Computed values

| Compound | System | Method | Remark | Result |
|---|---|---|---|---|
| amorphous 1:4:1 indium-gallium-zinc oxide | O atom (bonded to 1 In, 1 Ga and 1 Zn at 1.83 to 2.06 Å), defect-free, quenched sample 7 | LAK on r²SCAN geometries | such values missed their lab check; a learned potential made the glass | quadrupole coupling C_Q of ¹⁷O 4.66 MHz |
| amorphous Ga-Zn-O with Ga:Zn = 5:1 | O atom (bonded to 2 Ga and 1 Zn; 2.76 Å from the defect) at an O vacancy with one H 2.4 Å away (charge -1; as H on metal; the missing O was bonded to 3 Ga; the metals nearest to the vacant site are Ga at 1.5 Å, Ga at 1.7 Å, Ga at 2.1 Å, Ga at 3.1 Å and Zn at 3.4 Å) | HSE06 on r²SCAN geometries | such values missed their lab check; a learned potential made the glass; metals trap two of the electrons | quadrupole coupling C_Q of ¹⁷O 4.74 MHz |
| amorphous In-Ga-O with In:Ga = 3:1 | O atom (bonded to 4 In at 2.12 to 2.58 Å), defect-free, quenched sample 5 | LAK on r²SCAN geometries | such values missed their lab check; a learned potential made the glass | quadrupole coupling C_Q of ¹⁷O 6.12 MHz |
| amorphous In-Zn-O with In:Zn = 1:2 | O atom (bonded to 3 In and 1 Zn; 2.70 Å from the defect) at an O vacancy holding one H (charge +1; as H on metal; the missing O was bonded to 5 Zn; nearest metals Zn at 1.9 Å, Zn at 2.0 Å, Zn at 2.1 Å, Zn at 2.4 Å and Zn at 2.5 Å) | DFT-r2SCAN | such values missed their lab check; a learned potential made the glass | quadrupole coupling C_Q of ¹⁷O 2.23 MHz; field-gradient asymmetry η 0.65 |
| amorphous 3:2:1 indium-gallium-zinc oxide | O atom (bonded to 1 In and 2 Ga at 1.81 to 2.09 Å), defect-free, quenched sample 4 | r²SCAN with semicore states | such values missed their lab check; a learned potential made the glass | quadrupole coupling C_Q of ¹⁷O 6.42 MHz |
| amorphous 2:3:1 indium-gallium-zinc oxide | O atom (bonded to 2 In and 1 Ga at 1.82 to 2.21 Å), defect-free, quenched sample 6 | LAK on r²SCAN geometries | such values missed their lab check; a learned potential made the glass | quadrupole coupling C_Q of ¹⁷O 4.99 MHz |
| amorphous In-Ga-Zn oxide (In:Ga:Zn = 1:1:4) | O atom (bonded to 1 In, 1 Ga and 1 Zn; 2.80 Å from the defect) at an O vacancy with one H 4.2 Å away (charge -1; as H on metal; the missing O was bonded to 1 In and 3 Zn; the metals nearest to the vacant site are Ga at 1.5 Å, In at 1.8 Å, Zn at 2.5 Å, Zn at 2.6 Å and Zn at 3.3 Å) | HSE06 on r²SCAN geometries | such values missed their lab check; a learned potential made the glass; metals trap two of the electrons, and in HSE06 such forms are almost never as stable as charge +1 | quadrupole coupling C_Q of ¹⁷O 5.40 MHz |
| amorphous 2:1:3 indium-gallium-zinc oxide | O atom (bonded to 2 In and 2 Zn; 2.39 Å from the defect) at interstitial H (charge -1; as H on metal; nearest metals In at 1.8 Å, Zn at 2.4 Å, Zn at 2.5 Å, In at 2.8 Å and Zn at 3.0 Å) | LAK on r²SCAN geometries | such values missed their lab check; a learned potential made the glass; usually not the lowest form at this charge | quadrupole coupling C_Q of ¹⁷O 2.02 MHz |
| amorphous Ga-Zn oxide (Ga:Zn = 1:1) | O atom (bonded to 2 Ga and 1 Zn; 3.50 Å from the defect) at an O vacancy (charge +2; the missing O was bonded to 1 Ga and 3 Zn; nearest metals Ga at 2.1 Å, Zn at 2.2 Å, Zn at 2.3 Å, Zn at 2.4 Å and Zn at 3.7 Å) | HSE06 on r²SCAN geometries | such values missed their lab check; a learned potential made the glass; the sign means little, as η is near 1 | quadrupole coupling C_Q of ¹⁷O -4.12 MHz |
| low-density amorphous InGaZnO4 (5.24 g/cm³) | O atom (bonded to 2 In, 1 Ga and 1 Zn; 2.61 Å from the defect) at an O vacancy with one H 2.5 Å away (charge -1; as H on metal; the missing O was bonded to 2 In and 2 Zn; the metals nearest to the vacant site are In at 1.7 Å, Zn at 1.8 Å, In at 2.1 Å, Zn at 2.3 Å and Ga at 3.4 Å) | DFT-r2SCAN | such values missed their lab check; a learned potential made the glass; it may ionize in a larger cell; metals trap two of the electrons, and in HSE06 such forms are almost never as stable as charge +1 | quadrupole coupling C_Q of ¹⁷O -3.17 MHz; field-gradient asymmetry η 0.41 |
| amorphous Ga-Zn-O with Ga:Zn = 1:5 | O atom (bonded to 1 Ga and 2 Zn; 2.21 Å from the defect) at an O vacancy holding two H (charge +2; as one H on metal and a hydroxyl; the missing O was bonded to 2 Ga and 1 Zn; nearest metals Ga at 1.7 Å, Zn at 2.0 Å, Ga at 2.9 Å, Zn at 3.0 Å and Ga at 3.3 Å) | DFT-r2SCAN | such values missed their lab check; a learned potential made the glass; the sign means little, as η is near 1 | quadrupole coupling C_Q of ¹⁷O -4.25 MHz; field-gradient asymmetry η 0.98 |
| amorphous 2:1:1 indium-gallium-zinc oxide | O atom (bonded to 3 In and 1 Zn at 1.87 to 2.42 Å), defect-free, quenched sample 8 | LAK on r²SCAN geometries | such values missed their lab check; a learned potential made the glass | quadrupole coupling C_Q of ¹⁷O 2.23 MHz |
| amorphous In2O3 | O atom (bonded to 4 In; to 3 In without the defect; 2.53 Å from the defect) at interstitial H (charge -1; as H on metal; nearest metals In at 1.7 Å, In at 3.1 Å, In at 3.1 Å, In at 3.2 Å and In at 3.5 Å) | HSE06 on r²SCAN geometries | such values missed their lab check; a learned potential made the glass; usually not the lowest form at this charge; includes a lasting rearrangement of the glass | quadrupole coupling C_Q of ¹⁷O 1.83 MHz |
| amorphous Ga-Zn oxide (Ga:Zn = 2:1) | O atom (bonded to 2 Ga and 1 Zn; 3.64 Å from the defect) at an O vacancy holding two H (charge +2; as one H on metal and a hydroxyl; the missing O was bonded to 2 Ga and 1 Zn; nearest metals Ga at 1.7 Å, Zn at 2.0 Å, Ga at 2.5 Å, Zn at 2.9 Å and Ga at 3.1 Å) | LAK on r²SCAN geometries | such values missed their lab check; a learned potential made the glass; includes a lasting rearrangement of the glass | quadrupole coupling C_Q of ¹⁷O 5.23 MHz |
| amorphous 1:3:6 indium-gallium-zinc oxide | O atom (bonded to 2 Ga and 1 Zn; 3.33 Å from the defect) at interstitial H (charge +1; as a hydroxyl; nearest metals Zn at 2.5 Å, Ga at 2.7 Å, In at 2.8 Å, Zn at 3.0 Å and Zn at 3.1 Å) | HSE06 on r²SCAN geometries | such values missed their lab check; a learned potential made the glass | quadrupole coupling C_Q of ¹⁷O 5.08 MHz |
| amorphous In-Ga-O with In:Ga = 2:1 | O atom (bonded to 1 In and 2 Ga; 2.99 Å from the defect) at an O vacancy (charge +2; the missing O was bonded to 2 In and 2 Ga; nearest metals In at 2.1 Å, Ga at 2.2 Å, In at 2.2 Å, Ga at 2.5 Å and Ga at 3.7 Å) | LAK on r²SCAN geometries | such values missed their lab check; a learned potential made the glass | quadrupole coupling C_Q of ¹⁷O 3.77 MHz |
| amorphous In-Ga-O with In:Ga = 1:1 | O atom (bonded to 3 In and 1 Ga; 3.52 Å from the defect) at interstitial H (charge -1; as H on metal; nearest metals Ga at 1.5 Å, In at 2.0 Å, In at 2.8 Å, Ga at 3.1 Å and In at 3.5 Å) | DFT-r2SCAN | such values missed their lab check; a learned potential made the glass; usually not the lowest form at this charge; the sign means little, as η is near 1 | quadrupole coupling C_Q of ¹⁷O 2.38 MHz; field-gradient asymmetry η 0.91 |
| amorphous In-Ga-O with In:Ga = 1:5 | O atom (bonded to 2 In and 2 Ga; 3.58 Å from the defect) at interstitial H (charge +1; as a hydroxyl; nearest metals Ga at 2.3 Å, In at 2.4 Å, Ga at 2.5 Å, In at 2.7 Å and Ga at 2.8 Å) | LAK on r²SCAN geometries | such values missed their lab check; a learned potential made the glass | quadrupole coupling C_Q of ¹⁷O -2.49 MHz |
| amorphous In-Zn oxide (In:Zn = 2:1) | O atom (bonded to 3 In and 1 Zn; 3.10 Å from the defect) at an O vacancy with one H 2.5 Å away (charge -1; as H on metal; the missing O was bonded to 4 In; the metals nearest to the vacant site are In at 1.6 Å, In at 1.9 Å, In at 2.4 Å, In at 2.6 Å and Zn at 3.6 Å) | LAK on r²SCAN geometries | such values missed their lab check; a learned potential made the glass; it may ionize in a larger cell; metals trap two of the electrons, and in HSE06 such forms are almost never as stable as charge +1 | quadrupole coupling C_Q of ¹⁷O 4.19 MHz |
| amorphous Ga2O3 | O atom (bonded to 3 Ga; 3.12 Å from the defect) at an O vacancy with one H 2.9 Å away (charge -1; as H on metal; the missing O was bonded to 3 Ga; the metals nearest to the vacant site are Ga at 1.3 Å, Ga at 1.6 Å, Ga at 2.6 Å, Ga at 3.5 Å and Ga at 3.5 Å) | LAK on r²SCAN geometries | such values missed their lab check; a learned potential made the glass; metals trap two of the electrons | quadrupole coupling C_Q of ¹⁷O 4.51 MHz |
| amorphous 5:1:6 indium-gallium-zinc oxide | O atom (bonded to 1 In and 3 Zn at 1.87 to 2.27 Å), defect-free, quenched sample 5 | LAK on r²SCAN geometries | such values missed their lab check; a learned potential made the glass | quadrupole coupling C_Q of ¹⁷O 2.40 MHz |
| amorphous In-Zn-O with In:Zn = 5:1 | O atom (bonded to 2 In and 1 Zn; 2.70 Å from the defect) at interstitial H (charge +1; as a hydroxyl; nearest metals Zn at 2.4 Å, In at 2.6 Å, In at 2.7 Å, In at 3.0 Å and In at 3.1 Å) | DFT-r2SCAN | such values missed their lab check; a learned potential made the glass | quadrupole coupling C_Q of ¹⁷O 4.62 MHz; field-gradient asymmetry η 0.26 |
| amorphous In-Ga-O with In:Ga = 1:2 | O atom (bonded to 2 In and 1 Ga; 3.20 Å from the defect) at interstitial H (charge +1; as a hydroxyl; nearest metals Ga at 2.2 Å, Ga at 2.4 Å, Ga at 2.7 Å, Ga at 2.7 Å and Ga at 2.8 Å) | HSE06 on r²SCAN geometries | such values missed their lab check; a learned potential made the glass; includes a lasting rearrangement of the glass | quadrupole coupling C_Q of ¹⁷O 5.25 MHz |
| amorphous 1:2:1 indium-gallium-zinc oxide | O atom (bonded to 2 Ga and 1 Zn; 2.74 Å from the defect) at an O vacancy holding one H (charge -1; as H on metal; the missing O was bonded to 1 In and 2 Zn; nearest metals Zn at 1.7 Å, Zn at 1.9 Å, In at 2.3 Å, Ga at 3.3 Å and Ga at 3.7 Å) | HSE06 on r²SCAN geometries | such values missed their lab check; a learned potential made the glass; metals trap two of the electrons, and in HSE06 such forms are almost never as stable as charge +1 | quadrupole coupling C_Q of ¹⁷O 4.15 MHz |
| amorphous 2:1:2 indium-gallium-zinc oxide | O atom (bonded to 1 In, 1 Ga and 2 Zn at 1.90 to 2.12 Å), defect-free, quenched sample 6 | r²SCAN with semicore states | such values missed their lab check; a learned potential made the glass | quadrupole coupling C_Q of ¹⁷O 2.17 MHz |
| amorphous Ga-Zn-O with Ga:Zn = 1:2 | O atom (bonded to 1 Ga and 2 Zn; 2.71 Å from the defect) at an O vacancy with one H 2.1 Å away (charge +1; as H on metal; the missing O was bonded to 3 Ga; the metals nearest to the vacant site are Ga at 1.9 Å, Ga at 2.2 Å, Ga at 2.4 Å, Zn at 2.6 Å and Zn at 2.7 Å) | HSE06 on r²SCAN geometries | such values missed their lab check; a learned potential made the glass | quadrupole coupling C_Q of ¹⁷O -4.81 MHz |
| amorphous 1:3:2 indium-gallium-zinc oxide | O atom (bonded to 1 In, 1 Ga and 2 Zn; 3.69 Å from the defect) at an O vacancy (charge 0; the missing O was bonded to 3 Ga; nearest metals Ga at 1.6 Å, Ga at 2.5 Å, Zn at 2.6 Å, Ga at 2.6 Å and Ga at 3.3 Å) | HSE06 on r²SCAN geometries | such values missed their lab check; a learned potential made the glass | quadrupole coupling C_Q of ¹⁷O 3.83 MHz |
| amorphous In-Zn oxide (In:Zn = 1:1) | O atom (bonded to 2 In and 2 Zn at 1.92 to 2.24 Å), defect-free, quenched sample 5 | LAK on r²SCAN geometries | such values missed their lab check; a learned potential made the glass | quadrupole coupling C_Q of ¹⁷O -1.08 MHz |